First-principles data

an isolated pair of neutral Y and Re atoms (lowest electronic state found, classical scattering by the repulsive part of the potential, Y striking Re at rest, by laboratory energy) was studied in scalar-relativistic r²SCAN (remark: not checked against measurements), where its Sn at 148 eV equals 310 eV Å², its Sn at 443 eV equals 624 eV Å², its Sn at 1477 eV equals 1220 eV Å² and its Sn at 4432 eV equals 2030 eV Å².
Within scalar-relativistic r²SCAN, an isolated V⁰–Ru⁰ atom pair (lowest electronic state found, classical scattering, repulsive part of the potential, V projectile on a stationary Ru target, lab-frame energy) (remark: not checked against measurements) is found to have a Sn at 150 eV of 237 eV Å², a Sn at 451 eV of 469 eV Å², a Sn at 1504 eV of 902 eV Å² and a Sn at 4512 eV of 1400 eV Å².
an isolated pair of neutral Al atoms (lowest electronic state found, classical scattering by the repulsive part of the potential, Al striking Al at rest, by laboratory energy) was studied in scalar-relativistic r²SCAN (remark: not checked against measurements), where its Sn at 200 eV equals 258 eV Å², its Sn at 600 eV equals 416 eV Å², its Sn at 2000 eV equals 608 eV Å² and its Sn at 6000 eV equals 716 eV Å².
an isolated Fe⁰–La⁰ atom pair (lowest electronic state found, classical scattering, repulsive part of the potential, La projectile on a stationary Fe target, lab-frame energy) was studied in scalar-relativistic r²SCAN (remark: not checked against measurements), where its Sn at 349 eV equals 563 eV Å², its Sn at 1046 eV equals 1130 eV Å², its Sn at 3487 eV equals 2150 eV Å² and its Sn at 10462 eV equals 3440 eV Å².
Within scalar-relativistic r²SCAN, an isolated pair of neutral H and Si atoms (lowest electronic state found, classical scattering by the repulsive part of the potential, H striking Si at rest, by laboratory energy) (remark: not checked against measurements) is found to have a Sn at 104 eV of 4.83 eV Å², a Sn at 311 eV of 5.12 eV Å² and a Sn at 1036 eV of 4.73 eV Å².
Within scalar-relativistic r²SCAN, an isolated Al⁰–As⁰ atom pair (lowest electronic state found, classical scattering, repulsive part of the potential, Al projectile on a stationary As target, lab-frame energy) (remark: not checked against measurements) is found to have a Sn at 136 eV of 167 eV Å², a Sn at 408 eV of 290 eV Å², a Sn at 1360 eV of 490 eV Å² and a Sn at 4080 eV of 676 eV Å².
Within scalar-relativistic r²SCAN, an isolated Si⁰–Kr⁰ atom pair (lowest electronic state found, classical scattering, repulsive part of the potential, Si projectile on a stationary Kr target, lab-frame energy) (remark: not checked against measurements) is found to have a Sn at 134 eV of 196 eV Å², a Sn at 401 eV of 325 eV Å², a Sn at 1335 eV of 521 eV Å² and a Sn at 4005 eV of 723 eV Å².
an isolated Ag⁰–Cd⁰ atom pair (lowest electronic state found, classical scattering, repulsive part of the potential, Cd projectile on a stationary Ag target, lab-frame energy) was studied in scalar-relativistic r²SCAN (remark: not checked against measurements), where its Sn at 204 eV equals 548 eV Å², its Sn at 613 eV equals 1050 eV Å², its Sn at 2042 eV equals 1950 eV Å² and its Sn at 6126 eV equals 3220 eV Å².
an isolated pair of neutral S and Se atoms (lowest electronic state found, classical scattering by the repulsive part of the potential, Se striking S at rest, by laboratory energy) was studied in scalar-relativistic r²SCAN (remark: not checked against measurements), where its Sn at 346 eV equals 520 eV Å², its Sn at 1039 eV equals 907 eV Å², its Sn at 3463 eV equals 1500 eV Å² and its Sn at 10390 eV equals 2130 eV Å².
an isolated pair of neutral Ar and W atoms (lowest electronic state found, classical scattering by the repulsive part of the potential, Ar striking W at rest, by laboratory energy) was studied in scalar-relativistic r²SCAN (remark: not checked against measurements), where its Sn at 122 eV equals 153 eV Å², its Sn at 365 eV equals 281 eV Å², its Sn at 1217 eV equals 502 eV Å² and its Sn at 3652 eV equals 777 eV Å².
an isolated Ga⁰–Sr⁰ atom pair (lowest electronic state found, classical scattering, repulsive part of the potential, Sr projectile on a stationary Ga target, lab-frame energy) was studied in scalar-relativistic r²SCAN (remark: not checked against measurements), where its Sn at 226 eV equals 479 eV Å², its Sn at 677 eV equals 861 eV Å², its Sn at 2257 eV equals 1570 eV Å² and its Sn at 6770 eV equals 2480 eV Å².
Within scalar-relativistic r²SCAN, an isolated Cl⁰–Re⁰ atom pair (lowest electronic state found, classical scattering, repulsive part of the potential, Re projectile on a stationary Cl target, lab-frame energy) (remark: not checked against measurements) is found to have a Sn at 625 eV of 687 eV Å², a Sn at 1876 eV of 1290 eV Å², a Sn at 6253 eV of 2320 eV Å² and a Sn at 18758 eV of 3590 eV Å².
an isolated pair of neutral V and Fe atoms (lowest electronic state found, classical scattering by the repulsive part of the potential, Fe striking V at rest, by laboratory energy) was studied in scalar-relativistic r²SCAN (remark: not checked against measurements), where its Sn at 210 eV equals 291 eV Å², its Sn at 629 eV equals 554 eV Å², its Sn at 2096 eV equals 1040 eV Å² and its Sn at 6289 eV equals 1600 eV Å².
an isolated Sc⁰–Rb⁰ atom pair (lowest electronic state found, classical scattering, repulsive part of the potential, Rb projectile on a stationary Sc target, lab-frame energy) was studied in scalar-relativistic r²SCAN (remark: not checked against measurements), where its Sn at 290 eV equals 571 eV Å², its Sn at 870 eV equals 1000 eV Å², its Sn at 2901 eV equals 1650 eV Å² and its Sn at 8703 eV equals 2380 eV Å².
an isolated Nb⁰–Ta⁰ atom pair (lowest electronic state found, classical scattering, repulsive part of the potential, Nb projectile on a stationary Ta target, lab-frame energy) was studied in scalar-relativistic r²SCAN (remark: not checked against measurements), where its Sn at 151 eV equals 316 eV Å², its Sn at 454 eV equals 643 eV Å², its Sn at 1513 eV equals 1270 eV Å² and its Sn at 4540 eV equals 2130 eV Å².
Within scalar-relativistic r²SCAN, an isolated F⁰–Si⁰ atom pair (lowest electronic state found, classical scattering, repulsive part of the potential, F projectile on a stationary Si target, lab-frame energy) (remark: not checked against measurements) is found to have a Sn at 168 eV of 167 eV Å², a Sn at 503 eV of 283 eV Å², a Sn at 1676 eV of 385 eV Å² and a Sn at 5029 eV of 462 eV Å².